FePt2 (I4/mmm), (001) surface, 11.3 Å film / MS-B86bl / net magnetization: 1.30 Bohr magnetons per atom
SrMg₆In₂ (P4/mmm, #123) / WC / computed band gap: 0.00 eV
ZnPb₃S₄ (Pm3̄m, #221) / PBEsol / computed band gap: 0.00 eV
monoclinic indium germanate, C dopant on an O site (CO) (site 2 of 3), 7.14% C substitution / PBEsol / computed gap between the highest occupied and lowest unoccupied levels: 0.445 eV
HfMoNi₆ (P6̄m2, #187), Co dopant on a Ni site (CoNi) (site 1 of 2), on 1 of 18 sublattice sites / HSE06 / density of electronic states g(E) within roughly 0.4 eV on either side of the Fermi level: 0.398 states/eV per atom
Ga₈PAs₇ (R3, #146), Ge dopant on a Ga site (GeGa) (site 2 of 4), on 1 of 16 sublattice sites / r2SCAN / maximum atom-resolved spin moment: 0.099 μ_B
FeMnPtPd₂Ni₃ (Pm, #6) / optB86b-vdW (remark: doubtful: it includes the strain energy of another functional's geometry) / E_form: -0.01 eV per atom
Cd₂Hg₂S₃Se (Pm, #6), I dopant on a Se site (ISe), on 1 of 4 sublattice sites / vdW-DF2 (remark: doubtful) / substitution energy E_sub: -0.27 eV
Ca₅MnSe₆ (C2/m, #12), neutral Mn self-interstitial (Mnᵢ), cell size N_atoms = 36 / HSE06 / computed largest gap near EF: 1.700 eV / computed gap between the highest occupied and lowest unoccupied levels: 0.000 eV / cell spin magnetic moment: 18 μ_B / maximum atom-resolved spin moment: 4.658 μ_B
Ge₉Si₅ (Cm, #8), neutral Ge vacancy (VGe) (site 1 of 9), cell size N_atoms = 42 / HSE06 (remark: doubtful: the moment doesn't fit the electron count, so bands are partly filled on this k-mesh) / computed gap between the highest occupied and lowest unoccupied levels: 0.000 eV / cell spin magnetic moment: 0.500 μ_B / maximum atom-resolved spin moment: 0.127 μ_B
MoMn₂Al, (110)-oriented film, ca. 8 Å thick, outermost aluminum exchanged for indium / PBEsol / average nearest-neighbor distance ⟨dNN⟩: 2.481 Å / out-of-plane distance between the outermost atoms: 7.503 Å / nearest-neighbour distance from a substitution site to the rest of the slab: 2.678 Å
Hf₃Si(111) (Pm3̄m, #221), 12.2 Å thin film / r2SCAN+SOC / density of electronic states g(E) within roughly 0.2 eV on either side of the Fermi level: 0.939 states/eV per atom
Ni₃Sn₂ (R3̄m, #166) / SevenNet-l3i5 (machine-learned potential) / volume: 15.6 Å3/atom
Cs4Cu3NiAs4 (P1) / r2SCAN / E_form: -0.40 eV per atom
LaZrTaN3 (P21/m), neutral La-on-Zr antisite, 24-atom cell, from the pure elements / TM (remark: doubtful: it includes the strain energy of another functional's geometry) / formation enthalpy: 1.89 eV
zirconium monosulfide (ZrS) (P4/nmm, #129), Au dopant on a Zr site (AuZr), on 1 of 16 sublattice sites / r2SCAN / length of lattice vector a: 3.593 Å / lattice parameter c: 5.664 Å / average bond length at the dopant site (6 nearest neighbors): 2.848 Å / relative change in volume per atom: 1.609 %
SrNiS₂O (Cmcm, #63) / r2SCAN / average distance from S to its 2 nearest neighbors: 2.387 Å
YSc4AlN6 (Cm), neutral N vacancy (next to 2 Al and 4 Sc), 24-atom cell, from the pure elements / SCAN (remark: doubtful: it includes the strain energy of another functional's geometry) / formation enthalpy: 3.84 eV
Pt₂CuAl (P4/mmm, #123), Ge dopant on a Pt site (GePt), on 1 of 16 sublattice sites / r2SCAN / density of electronic states g(E) within roughly 0.4 eV on either side of the Fermi level: 0.269 states/eV per atom
PbSnPo₂(101̄0) (R3̄m, #166), 8.0 Å thin film / HISS / E_vac − E_VBM: 4.97 eV
NiTa₂Se₆ (C2/m, #12), atomically thin sheet, 2-layer stack / r2SCAN+D3(BJ) / average nearest-neighbor distance ⟨dNN⟩: 2.447 Å / out-of-plane distance between the outermost atoms: 10.01 Å / average interlayer distance d: 6.263 Å
ScFe₄Ga (F4̄3m, #216) / PBEsol+DMFT / long-time d-shell moment in the paramagnet (maximum over sites): 1.437 μ_B / max. instantaneous d moment: 2.201 μ_B
Pt₅Cu₇ (P3m1, #156) / HSE06 / density of electronic states g(E) within roughly 0.4 eV on either side of the Fermi level: 0.345 states/eV per atom
Fr₄Mg₂Se₃S (Cm, #8) / MS-PBEl / electron effective mass: 0.25 mₑ
Mn₃Co (P6₃/mmc, #194), Mo dopant on a Mn site (MoMn), on 1 of 18 sublattice sites / HSE06 / substitution energy E_sub: -1.59 eV
Nb5VW4 (P4/mmm), (101) surface, 6.3 Å film / HISS (remark: doubtful: it includes the strain energy of another functional's geometry) / E_surf: 3.50 J/m^2
SrRh₂Zn₂(100) (I4/mmm, #139), 10.6 Å thin film / PBEsol / E_surf: 1.29 J/m^2
Pd₃Ni₇ (P6̄m2, #187), Zn dopant on a Ni site (ZnNi) (site 4 of 4), 14.3% Zn substitution / PBEsol / density of electronic states g(E) within roughly 0.4 eV on either side of the Fermi level: 1.405 states/eV per atom / spin polarization P close to the Fermi level: -50.35 % / cell spin magnetic moment: 3.847 μ_B / maximum atom-resolved spin moment: 0.778 μ_B
TaS2 (R-3m), In substituting for Ta, 1 in 8 / BEEF-vdW / substitution energy E_sub: 2.65 eV
Co₄PtAl₅(110) (P4/mmm, #123), 7.9 Å thin film / r2SCAN / net magnetization: 0.31 Bohr magnetons per atom
BaPdSn₃, (100)-oriented film, ca. 10 Å thick, outermost palladium exchanged for gold / HSE06 / WF: 3.70 eV
BaCu2Al, (10-10) film, about 7 Å thick (on the ordered crystal's own axes), with Co for the outermost Cu / PBEsol / WF: 3.07 eV